DFT results

When an O vacancy with added H near the interface of amorphous Al2O3 on amorphous In3GaZn2O8 (0.4 Å into the amorphous In3GaZn2O8 from interface 1) is calculated with HSE06 (remark: one site in one model; a lower structure may be missing; the passivant doesn't stay bonded at the defect; its depth differs with its charge; not checked against measurements), the dissociation energy for release of a free H atom, E_F = E_VBM of a-In3GaZn2O8 is 4.98 eV, the detachment energy of hydrogen as a free atom when the Fermi level lies at midgap of amorphous In3GaZn2O8 is 3.85 eV and the binding energy of H relative to a free H atom (positive if bound), Fermi level at the CBM of amorphous In3GaZn2O8 is 2.72 eV.

We ran HSE06 on Ga-site W with added H close to the a-SiO2/a-InGaZnO4 interface (6.1 Å into the amorphous InGaZnO4 from interface 1) (remark: one site in one model; includes a wider rearrangement of the stack; not checked against measurements) and found that its binding energy with respect to atomic H (positive = exothermic binding), q = +2 → +2 is 2.37 eV.